Calculated properties

The Ta-Mg pair (Ta_Hf–Mg_Hf) in monoclinic HfO₂ [P2₁/c] (charge -2, spin 1/2, about C1 symmetry, nucleus: Hf with 7 O at 2.06 to 2.24 Å, 3.44 Å from the atom with the most spin) was studied in r2SCAN on HSE06 geometries (remark: hardly checked against measurements for such a metal; the isotropic part lacks core polarization), where its A_iso(¹⁷⁷Hf) equals 10.3 MHz and its ¹⁷⁷Hf anisotropic hyperfine parameter b (A∥ = a + 2b) equals 0.50 MHz.